Calculated properties

* Ge5Si2C in P3m1, (11-20) surface, 9.4 Å film: PBEsol (remark: doubtful: the cells may differ in a second way, such as a distortion that only some of them made, so their differences needn't come from the stated change) surface energy 0.44 J/m2
* GeSi4C in Imm2, (010) slab, 7.3 Å film: r²SCAN density of states within about 0.2 eV of the Fermi level 0.175 states/eV per atom
* YSeH in P-6m2, neutral V_{Y} defect, 24-atom cell, from the pure elements: PBE defect formation energy 8.80 eV
* GaB3N3As in Cm, sheet, 2 layers: LDA cleavage energy 0.28 J/m2
* rock-salt ZrC, (110) slab, 9.9 Å film: PW91 theoretical band gap 0.00 eV
* HfVSe4 in P2/m: PBE+D3(BJ) density of states within about 0.2 eV of the Fermi level 0.454 states/eV per atom, spin polarisation near the Fermi level 69.59 %, largest spin moment on one atom 1.231 μB
* ZrTiS4 in P21/m, (010) slab, 7.3 Å film: PBEsol electron affinity 5.07 eV
* Sn2Ge2SSe3 in Pm: HSE06@PBE theoretical band gap 1.05 eV
* Pt4SiGe3 in Pm: PBE density of states within about 0.4 eV of the Fermi level 0.260 states/eV per atom
* rutile ZnF2 in P42/mnm: PBEsol mean electronic relative permittivity 2.610, long-wavelength refractive index (mean over directions) 1.615, birefringence (extraordinary less ordinary index) 0.034; vs lab value: refractive index = 1.497 (rutile, single crystal)
* MoReSe4 in Cm, sheet, 2 layers: PBE+D3(BJ) work function 4.17 eV
* Sn3Ge2 in Cm: GFN1-xTB (tight binding) volume 29.5 Å³/atom
* LaPd2Sb2 in P4/nmm, (100) surface, 4.7 Å film: PBE surface energy 0.62 J/m2
* NaCl-type CdS, (110) slab, 17.2 Å film: WC theoretical band gap 0.00 eV; vs lab value: bulk CdS (phase not stated): band gap = 2.43 eV (298 K, direct, bulk value)
* W2Se3S in Cm, sheet, 2 layers: LDA hole mass (harmonic mean over directions) 1.182 m_e
* Co2PtAl in Pmmm: revPBE theoretical band gap 0.00 eV